Simulation summary

According to r2SCAN+rVV10, W(CO)6 adsorbed on a full inhibitor layer of aniline (bound by aniline → C6H6N* + ½ H2; 4.5 per nm²), less one molecule per cell, on bare TiN(100) surface (1.78 nm² cell) has a d(O_mol···H_inh), shortest of 2.46 angstrom and a net QTAIM (Bader) charge of the adsorbed species of -0.05 e. According to r2SCAN+rVV10, Si(NCO)4 adsorbed on a full inhibitor layer of (dimethylamino)trimethylsilane (bound by SiMe3(NMe2) → SiC5H14N* + ½ H2; 2.0 per nm²) on Mo (110), bare (1.54 nm² cell) (remark: it binds more strongly between the inhibitors) has a d(O_mol···H_inh), shortest of 2.52 angstrom, a h(Si) of the precursor above the uppermost heavy atom of the unperturbed layer of 1.5 angstrom and a net QTAIM (Bader) charge of the adsorbed species of -0.03 e. According to r2SCAN+rVV10, W(CO)6 adsorbed on a full inhibitor layer of butanethiol (bound by BuSH → C4H9S* + ½ H2; 6.1 per nm²) on W (110), bare (1.48 nm² cell) has a d(O_mol···H_inh), shortest of 2.72 angstrom, a h(W) of the precursor above the uppermost heavy atom of the unperturbed layer of 4.2 angstrom and a net QTAIM (Bader) charge of the adsorbed species of -0.11 e. At the r2SCAN+rVV10 level, tricarbonyl(trimethylenemethane)ruthenium adsorbed on a full inhibitor layer of (3-aminopropyl)triethoxysilane (bound by APTES + H* → SiC7H18NO2* + C2H6O; 0.7 per nm²) on methylated amorphous SiO2 (a model of SiOCH), with 2.8 Si-CH3 and 1.4 OH per nm² (1.45 nm² cell) (remark: one patch of a glass that a learned potential made; the slab may have a lower form) shows a d(O_mol···H_inh), shortest of 2.41 angstrom, a h(Ru) of the precursor above the uppermost heavy atom of the unperturbed layer of -0.6 angstrom and a net QTAIM (Bader) charge of the adsorbed species of -0.01 e. At the r2SCAN+rVV10 level, MoO2Cl2 adsorbed on a full inhibitor layer of 3-hexyne (bound by hexyne + H* → C6H11*; 2.7 per nm²) on native oxide of tungsten, modeled as amorphous WO$_{3}$ with 4.1 OH per nm² (1.46 nm² cell) (remark: one patch of a glass that a learned potential made) shows a d(O_mol···H_inh), shortest of 2.42 angstrom, a h(Mo) of the precursor above the uppermost heavy atom of the unperturbed layer of -0.2 angstrom and a net QTAIM (Bader) charge of the adsorbed species of -0.01 e. At the r2SCAN+rVV10 level, bis(acetylacetonato)dicarbonylruthenium adsorbed on a full inhibitor layer of butanethiol (bound by BuSH → C4H9S* + ½ H2; 6.1 per nm²) on bare Cu(111) (1.48 nm² cell) shows a d(O_mol···H_inh), shortest of 2.58 angstrom, a h(Ru) of the precursor above the uppermost heavy atom of the unperturbed layer of 4.2 angstrom and a net QTAIM (Bader) charge of the adsorbed species of 0.00 e. At the r2SCAN+rVV10 level, tricarbonyl(trimethylenemethane)ruthenium adsorbed on a full inhibitor layer of (dimethylamino)trimethylsilane (bound by SiMe3(NMe2) + H* → SiC3H9* + C2H7N; 3.4 per nm²) on Si(100)-(2×1) surface with one OH and one H per dimer and all OH groups aligned on one side of the row (1.18 nm² cell) shows a d(O_mol···H_inh), shortest of 2.54 angstrom and a h(Ru) of the precursor above the uppermost heavy atom of the unperturbed layer of 3.0 angstrom. According to r2SCAN+rVV10, MoO2Cl2 adsorbed on a full inhibitor layer of butanal (bound by butanal → C4H7O* + ½ H2; 5.4 per nm²) on Pt (111), bare (1.67 nm² cell) (remark: the reference layer relaxed to a lower form) has a d(O_mol···H_inh), shortest of 2.49 angstrom, a h(Mo) of the precursor above the uppermost heavy atom of the unperturbed layer of 2.4 angstrom and a net QTAIM (Bader) charge of the adsorbed species of -0.18 e.